Computed values

## orthorhombic NiSi$_2$Se$_5$F (space group Cmmm, No. 65)
r²SCAN+rVV10 results
ρ: 4.00 g/cm³
decomposition energy (negative if stable): 195 meV per atom
cohesive energy per atom: 3.89 eV per atom
DOS at the Fermi level: 0.25 per eV per atom

## tetragonal Mg$_2$Ti$_3$ (space group I4/mmm, No. 139)
r²SCAN results
ρ: 3.35 g/cm³
decomposition energy (negative if stable): 46 meV per atom
cohesive energy per atom: 3.45 eV per atom
DOS at the Fermi level: 0.69 per eV per atom

## BaCoInO4 (space group P212121)
r²SCAN+U results
ρ: 6.10 g/cm³
decomposition energy (negative if stable): 104 meV per atom

## triclinic Co$_{11}$O$_9$(TeO$_3$)$_2$ (space group P$\bar{1}$, No. 2)
r²SCAN+U+rVV10 results
ρ: 5.95 g/cm³

## monoclinic PbCd$_3$O$_2$(OH)$_4$F$_2$ (space group P2/m, No. 10)
r²SCAN+rVV10 results
ρ: 6.39 g/cm³
decomposition energy (negative if stable): -5 meV per atom
cohesive energy per atom: 3.64 eV per atom

## rhombohedral Mg$_3$N$_2$ (space group R$\bar{3}$c, No. 167), no spin
r²SCAN results
ρ: 2.80 g/cm³
cohesive energy per atom: 3.81 eV per atom
measured: Mg3N2 (Ia-3): density = 2.704 g/cm³ (X-ray), cohesive energy = 442.96 kcal/mol (enthalpy of atomisation at 298.15 K)

## monoclinic Cu$_4$O$_2$(SeO$_4$)F$_2$ (space group C2, No. 5)
r²SCAN+U results
ρ: 4.47 g/cm³
decomposition energy (negative if stable): 117 meV per atom

## monoclinic MgWMo$_2$Se$_6$ (space group C2/m, No. 12)
r²SCAN+rVV10 results
ρ: 7.13 g/cm³
decomposition energy (negative if stable): 101 meV per atom
cohesive energy per atom: 4.58 eV per atom

## Ni2SiO5 (space group P-1)
r²SCAN+U results
ρ: 4.51 g/cm³
decomposition energy (negative if stable): 129 meV per atom
DOS at the Fermi level: 0.05 per eV per atom

## orthorhombic Fr$_2$PtSb$_2$ (space group Cmcm, No. 63)
r²SCAN+rVV10 results
ρ: 7.34 g/cm³
decomposition energy (negative if stable): -23 meV per atom

## monoclinic LuAlB$_2$O$_6$ (space group C2/c, No. 15)
r²SCAN results
ρ: 6.28 g/cm³
decomposition energy (negative if stable): 32 meV per atom
cohesive energy per atom: 6.86 eV per atom

## orthorhombic LaGa$_3$O$_6$ (space group Cmc2$_1$, No. 36)
r²SCAN+rVV10 results
ρ: 5.69 g/cm³
cohesive energy per atom: 5.52 eV per atom